Simulation summary

| Compound | System | Method | Remark | O-Hf distance at the transition state (a bond that the reaction forms) [Å] | B-F distance at the transition state (a bond that the reaction forms) [Å] | B-O distance at the transition state (a bond that the reaction breaks) [Å] | F-Hf distance at the transition state (a bond that the reaction breaks) [Å] | Lower bound on the transition state's imaginary frequency [cm-1] |
|---|---|---|---|---|---|---|---|---|
| F-covered monoclinic HfO2(-111), 18.3 F atoms/nm² | ligand transfer F* + B(OCH3)3 → OCH3* + BF(OCH3)2, which hands OCH3 to a top Hf atom (originally bonded to 5 F and 3 O), 1.31 nm² surface cell | r²SCAN+rVV10 | the starting site has a lower form; the surface is metastable, as it has a lower form | 1.95 | 1.41 | 2.08 | 2.31 | 139 |